First-principles data

[PET-OMat-S (machine-learned potential)] NbV5C2As2 (Amm2): bulk modulus K = 181 GPa
[r²SCAN] Ag3GaTe4 (I-42m): bulk modulus K = 47 GPa
[PET-OMat-S (machine-learned potential)] MoWAl10 (P312): bulk modulus K = 143 GPa
[rev-vdW-DF2] NTe (Cmcm), started as Cmcm: bulk modulus K = 37 GPa
[HSE] In3Au2Co2Sb3 (P3m1): bulk modulus K = 89 GPa
[SevenNet-0 (machine-learned potential)] RbBe4As2P (C2/m): bulk modulus K = 44 GPa
[PET-OMAD-S (machine-learned potential)] Zn3AsCl3 (Pm): bulk modulus K = 28 GPa
[PET-OMat-S (machine-learned potential)] Rb3Na3Cd6AsP5 (P31m): bulk modulus K = 29 GPa
[GGA-PBEsol] TaW6Al (R-3m): bulk modulus K = 275 GPa
[SG4] ordered Ga0.5Al0.5As (C2/m): bulk modulus K = 66 GPa
[vdW-DF2] Cs3Au2I (P4/mmm): bulk modulus K = 12 GPa
[SevenNet-0 (machine-learned potential)] Cs3NaNb4O12 (Im-3m): bulk modulus K = 171 GPa